{"formula": "Ta(N(CH3)2)5 adsorbed on N-terminated ε-TaN(10-11)", "xc": "rev-vdW-DF2", "remark": "some starts fell apart, so it may be short-lived", "longest carbon-nitrogen bond length in the adsorbate [Å]": 1.48, "longest carbon-hydrogen bond length in the adsorbate [Å]": 1.17}